In₅Sb₃S (P6₃/mcm, #193); DFT-r2SCAN; DOS within ~0.4 eV of EF 0.404 states/eV per atom
ordered Mg₃Si₀.₅Ge₁.₅ (Cm, #8); DFT-PBEsol; DOS within ~0.4 eV of EF 0.309 states/eV per atom; E − E(Amm2 ordering) 0.287 meV per atom